[rigid-ion Morse (force field)] ordered Ge0.5Si0.5O2 [Cmmm], under biaxial strain of -1% in the (001) plane: lowest ω_opt(Γ) (< 0 if imaginary) = 176.0 cm-1
[DFT-PBEsol] Cu4NCl [P-43m]: lowest ω_opt(Γ) (< 0 if imaginary) = -28.55 cm-1
[DFT-PBEsol] orthorhombic LuCrO3, at p = 3 GPa (remark: not the ground state): lowest ω_opt(Γ) (< 0 if imaginary) = 74.64 cm-1
[DFT-PBE] WTiO4 [I-4m2]: lowest ω_opt(Γ) (< 0 if imaginary) = 113.0 cm-1
[PET-OMAD-S+D3(BJ) (machine-learned potential)] CaSeO4 [I41/a]: lowest ω_opt(Γ) (< 0 if imaginary) = 146.1 cm-1
[DFT-PBEsol] cubic perovskite KMgF3, under biaxial strain of +3% in the (001) plane, other dimensions fixed: lowest ω_opt(Γ) (< 0 if imaginary) = 118.5 cm-1, mean electronic dielectric constant ε∞ = 2.088, zero-frequency electronic refractive index (directional average) = 1.445, ne − no = -0.003 [expt.: unstrained KMgF3 (Pm-3m): refractive index 1.404 (at 632.8 nm); unstrained KMgF3 (cubic perovskite, Pm-3m): electronic permittivity 2.04]
[DFT-PBEsol] Ru2CoNi [P-6m2]: lowest ω_opt(Γ) (< 0 if imaginary) = 118.2 cm-1
[DFT-PBEsol] FeAsCl [Pmn21], at p = 5 GPa: lowest ω_opt(Γ) (< 0 if imaginary) = 140.9 cm-1